Calculated properties

When Li2HCl (space group P4/mmm) is calculated with r²SCAN+rVV10 (remark: doubtful: it includes the strain energy of another functional's geometry), the mixing energy relative to LiCl and LiH in the Fm-3m structure is 127.3 meV atom⁻¹.